DFT results

compound	space group	theory	net magnetic moment [μB/atom]
cubic Laves phase Al2Ca	-	DFT (r2SCAN)	0.0
monoclinic SbAs7	Pm	r2SCAN+rVV10	0.0
rhombohedral RuRbCl6	R-3	r2SCAN+rVV10	0.0
orthorhombic Ni3Rb2As4	Fmmm	r2SCAN+rVV10	0.0